{"compound": "Ba2Pd7Hg3O14", "space_group": "#12", "system": "neutral oxygen vacancy (V_O) (site 5 of 5), 26-atom supercell, referenced to the pure elements", "method": "PW91", "remark": "doubtful: it includes the strain energy of another functional's geometry", "formation energy [eV]": 1.82}
{"compound": "ordered Sn0.75Si0.25C", "space_group": "#215", "system": "neutral interstitial oxygen atom (O_i), 32-atom supercell, referenced to the pure elements", "method": "r2SCAN meta-GGA", "formation energy [eV]": -0.73}
{"compound": "Y3ScCu4", "space_group": "#229", "system": "neutral scandium vacancy (V_Sc), 32-atom supercell, referenced to the pure elements", "method": "PET-MAD-S 1.6 (machine-learned potential)", "formation energy [eV]": 1.91}
{"compound": "Ge", "space_group": "#96", "system": "neutral vacancy (V_Ge) (site 1 of 2), 24-atom supercell, referenced to the pure elements", "method": "DFT-LDA", "remark": "doubtful: it includes the strain energy of another functional's geometry", "formation energy [eV]": 2.20}